## cubic Ge$_{6}$Ru$_{7}$Sc$_{4}$ in Im$\bar{3}$m
LDA results
formation energy: -0.66 eV per atom

## monoclinic Al$_{4}$W in Cm, compare: mixture
LDA against the same mixture relaxed again results
E(compound) − E(competing-phase mixture) in DFT-LDA: 16 meV per atom